Simulation summary

Crystal & Space group & Case & Theory & Result & lab value \\
\hline
NiPdGe & P4/nmm, #129 & - & DFT (PBEsol) & unit cell dimension a 3.582 angstrom; lattice constant c 6.209 angstrom; density ρ 9.911 g/cm3; ⟨d$_{NN}$⟩ 2.385 angstrom; shortest interatomic distance d$_{min}$ 2.353 angstrom & a = 3.595, c = 6.272 Å (PbFCl type, X-ray diffraction), density = 9.74 g/cm³ (PbFCl type, X-ray density, X-ray diffraction) \\
IrSbS & Pmn21 & (100) surface, 9.6 Å film & DFT (LDA) & ⟨d$_{NN}$⟩ 2.359 angstrom; z$_{max}$ − z$_{min}$ of the slab's atomic positions 7.830 angstrom; shortest interatomic distance d$_{min}$ 2.200 angstrom & - \\